An In atom (with a share of the trapped electrons; neighbours O at 2.16, 2.18, 2.19 and 2.38 Å; nearest metal In at 2.86 Å; 2.07 Å from the defect) at an O vacancy with one H 3.1 Å away (charge -1; as H on metal; the missing O was bonded to 1 In, 1 Ga and 2 Zn; the metals nearest to the vacant site are In at 1.7 Å, In at 2.1 Å, Zn at 2.2 Å, Ga at 2.7 Å and Zn at 3.2 Å) in amorphous InGaZnO_x (In/Ga/Zn molar ratio 1/1/2) was studied in r2SCAN (remark: not checked against measurements; a learned potential made the glass; metals trap two of the electrons, and in HSE06 such forms are almost never as stable as charge +1; includes a lasting rearrangement of the glass; without the cell's charged background, about 0.2 eV higher per unit of positive charge; with the core hole its sign may differ), where its initial-state chemical shift of the In 1s binding energy from its mean in the defect-free film equals 0.17 eV and its initial-state In 1s core-level binding energy shift relative to the same atom in the defect-free structure equals 0.25 eV.
Within r2SCAN, an In atom (bonded to 5 O; 3.28 Å from the defect) at an O vacancy (charge 0; the missing O was bonded to 1 In, 1 Ga and 1 Zn; nearest metals In at 1.8 Å, Ga at 2.0 Å, Zn at 2.2 Å, In at 3.3 Å and In at 3.5 Å) in amorphous InGaZnO_x (In/Ga/Zn molar ratio 2/3/1) (remark: not checked against measurements; a learned potential made the glass; includes a lasting rearrangement of the glass; with the core hole its sign may differ) is found to have an initial-state chemical shift of the In 1s binding energy from its mean in the defect-free film of -0.06 eV and an initial-state In 1s core-level binding energy shift relative to the same atom in the defect-free structure of -0.21 eV.
An In atom (bonded to 5 O; 2.99 Å from the defect) at an O vacancy with one H 2.2 Å away (charge -1; as H on metal; the missing O was bonded to 2 In and 1 Zn; the metals nearest to the vacant site are Zn at 1.7 Å, In at 1.7 Å, In at 1.9 Å, Zn at 3.1 Å and Zn at 3.5 Å) in non-crystalline In-Zn oxide of metal composition In:Zn = 1:1 was studied in r2SCAN (remark: not checked against measurements; a learned potential made the glass; it may ionize in a larger cell; metals trap two of the electrons, and in HSE06 such forms are almost never as stable as charge +1; without the cell's charged background, about 0.2 eV higher per unit of positive charge; with the core hole its sign may differ), where its initial-state chemical shift of the In 1s binding energy from its mean in the defect-free film equals -0.12 eV and its initial-state In 1s core-level binding energy shift relative to the same atom in the defect-free structure equals 0.02 eV.
Within r2SCAN, an In atom (bonded to 6 O; to 5 O without the defect; 3.18 Å from the defect) at an O vacancy (charge +2; the missing O was bonded to 4 In; nearest metals In at 2.1 Å, In at 2.2 Å, In at 2.4 Å, In at 2.7 Å and In at 3.2 Å) in non-crystalline In-Ga oxide of metal composition In:Ga = 2:1 (remark: not checked against measurements; a learned potential made the glass; without the cell's charged background, about 0.2 eV higher per unit of positive charge; with the core hole its sign may differ) is found to have an initial-state chemical shift of the In 1s binding energy from its mean in the defect-free film of -0.16 eV and an initial-state In 1s core-level binding energy shift relative to the same atom in the defect-free structure of 0.00 eV.
Within r2SCAN, an In atom (bonded to 5 O; 3.78 Å from the defect) at interstitial H (charge -1; as a hydroxyl; nearest metals Zn at 2.5 Å, Ga at 2.5 Å, Zn at 2.5 Å, Ga at 2.7 Å and Zn at 3.0 Å) in amorphous In-Ga-Zn oxide (In:Ga:Zn = 1:3:6) (remark: not checked against measurements; a learned potential made the glass; metals trap two of the electrons, and in HSE06 such forms are almost never as stable as charge +1; includes a lasting rearrangement of the glass; without the cell's charged background, about 0.2 eV higher per unit of positive charge; with the core hole its sign may differ) is found to have an initial-state chemical shift of the In 1s binding energy from its mean in the defect-free film of 0.39 eV and an initial-state In 1s core-level binding energy shift relative to the same atom in the defect-free structure of 0.47 eV.
Within r2SCAN, an In atom (bonded to 6 O; 3.80 Å from the defect) at interstitial H (charge -1; as a hydroxyl; nearest metals Zn at 2.5 Å, Ga at 2.7 Å, In at 2.7 Å, Zn at 2.7 Å and In at 2.9 Å) in amorphous InGaZnO_x (In/Ga/Zn molar ratio 3/1/1) (remark: not checked against measurements; a learned potential made the glass; it may ionize in a larger cell; metals trap two of the electrons, and in HSE06 such forms are almost never as stable as charge +1; without the cell's charged background, about 0.2 eV higher per unit of positive charge; with the core hole its sign may differ) is found to have an initial-state chemical shift of the In 1s binding energy from its mean in the defect-free film of -0.36 eV and an initial-state In 1s core-level binding energy shift relative to the same atom in the defect-free structure of -0.05 eV.
An In atom (bonded to 6 O; 3.44 Å from the defect) at an O vacancy holding one H (charge -1; as H on metal; the missing O was bonded to 3 In and 1 Zn; nearest metals In at 2.1 Å, In at 2.1 Å, Zn at 2.2 Å, In at 2.6 Å and Zn at 3.7 Å) in amorphous InGaZnO_x (In/Ga/Zn molar ratio 10/1/1) was studied in r2SCAN (remark: not checked against measurements; a learned potential made the glass; it may ionize in a larger cell; metals trap two of the electrons, and in HSE06 such forms are almost never as stable as charge +1; without the cell's charged background, about 0.2 eV higher per unit of positive charge; with the core hole its sign may differ), where its initial-state chemical shift of the In 1s binding energy from its mean in the defect-free film equals -0.16 eV and its initial-state In 1s core-level binding energy shift relative to the same atom in the defect-free structure equals -0.34 eV.
Within r2SCAN, an In atom (bonded to 6 O; 2.42 Å from the defect) at an O vacancy (charge +2; the missing O was bonded to 3 In; nearest metals In at 2.0 Å, In at 2.3 Å, In at 2.4 Å, Ga at 3.1 Å and Ga at 3.4 Å) in amorphous InGaZnO_x (In/Ga/Zn molar ratio 3/2/1) (remark: not checked against measurements; a learned potential made the glass; without the cell's charged background, about 0.2 eV higher per unit of positive charge; with the core hole its sign may differ) is found to have an initial-state chemical shift of the In 1s binding energy from its mean in the defect-free film of 0.33 eV and an initial-state In 1s core-level binding energy shift relative to the same atom in the defect-free structure of 0.32 eV.
Within r2SCAN, an In atom (bonded to 6 O; 2.74 Å from the defect) at interstitial H (charge +1; as a hydroxyl; nearest metals In at 2.6 Å, In at 2.7 Å, In at 3.1 Å, In at 3.3 Å and In at 3.4 Å) in In$_2$O$_3$ (amorphous) (remark: not checked against measurements; a learned potential made the glass; includes a lasting rearrangement of the glass; without the cell's charged background, about 0.2 eV higher per unit of positive charge; with the core hole its sign may differ) is found to have an initial-state chemical shift of the In 1s binding energy from its mean in the defect-free film of -0.30 eV and an initial-state In 1s core-level binding energy shift relative to the same atom in the defect-free structure of 0.01 eV.
Within r2SCAN, an In atom (bonded to 6 O; 3.78 Å from the defect) at interstitial H (charge -1; as H on metal; nearest metals Zn at 1.9 Å, In at 1.9 Å, Zn at 1.9 Å, Zn at 3.2 Å and Zn at 3.2 Å) in non-crystalline In-Zn oxide of metal composition In:Zn = 1:2 (remark: not checked against measurements; a learned potential made the glass; usually not the lowest form at this charge; includes a lasting rearrangement of the glass; without the cell's charged background, about 0.2 eV higher per unit of positive charge; with the core hole its sign may differ) is found to have an initial-state chemical shift of the In 1s binding energy from its mean in the defect-free film of -0.32 eV and an initial-state In 1s core-level binding energy shift relative to the same atom in the defect-free structure of -0.18 eV.
An In atom (bonded to 5 O; 3.73 Å from the defect) at two interstitial H from a split H2 (charge 0; as one H on metal and a hydroxyl; the metals nearest to either H are In at 1.8 Å, Zn at 2.3 Å, In at 2.6 Å, In at 2.8 Å and In at 3.2 Å) in non-crystalline In-Zn oxide of metal composition In:Zn = 5:1 was studied in r2SCAN (remark: not checked against measurements; a learned potential made the glass; with the core hole its sign may differ), where its initial-state chemical shift of the In 1s binding energy from its mean in the defect-free film equals -0.09 eV and its initial-state In 1s core-level binding energy shift relative to the same atom in the defect-free structure equals 0.02 eV.
An In atom (bonded to 5 O; to 6 O without the defect; 3.09 Å from the defect) at interstitial H (charge -1; as a hydroxyl; nearest metals Zn at 2.4 Å, Ga at 2.5 Å, Zn at 2.6 Å, Ga at 2.6 Å and In at 3.1 Å) in amorphous InGaZnO_x (In/Ga/Zn molar ratio 1/4/1) was studied in r2SCAN (remark: not checked against measurements; a learned potential made the glass; metals trap two of the electrons, and in HSE06 such forms are almost never as stable as charge +1; includes a lasting rearrangement of the glass; without the cell's charged background, about 0.2 eV higher per unit of positive charge; with the core hole its sign may differ), where its initial-state chemical shift of the In 1s binding energy from its mean in the defect-free film equals -0.09 eV and its initial-state In 1s core-level binding energy shift relative to the same atom in the defect-free structure equals 0.46 eV.
An In atom (bonded to 6 O; 3.87 Å from the defect) at interstitial H (charge -1; as H on metal; nearest metals Zn at 1.6 Å, Zn at 1.8 Å, Zn at 2.2 Å, Zn at 3.3 Å and Zn at 3.3 Å) in amorphous In-Zn oxide (In:Zn = 1:5) was studied in r2SCAN (remark: not checked against measurements; a learned potential made the glass; usually not the lowest form at this charge; includes a lasting rearrangement of the glass; without the cell's charged background, about 0.2 eV higher per unit of positive charge; with the core hole its sign may differ), where its initial-state chemical shift of the In 1s binding energy from its mean in the defect-free film equals -0.54 eV and its initial-state In 1s core-level binding energy shift relative to the same atom in the defect-free structure equals 0.00 eV.
An In atom (bonded to 6 O; 3.61 Å from the defect) at interstitial H (charge -1; as H on metal; nearest metals Ga at 1.6 Å, In at 2.8 Å, In at 3.1 Å, In at 3.3 Å and Ga at 3.3 Å) in amorphous In-Ga-Zn oxide (In:Ga:Zn = 4:1:1) was studied in r2SCAN (remark: not checked against measurements; a learned potential made the glass; usually not the lowest form at this charge; without the cell's charged background, about 0.2 eV higher per unit of positive charge; with the core hole its sign may differ), where its initial-state chemical shift of the In 1s binding energy from its mean in the defect-free film equals -0.33 eV and its initial-state In 1s core-level binding energy shift relative to the same atom in the defect-free structure equals -0.01 eV.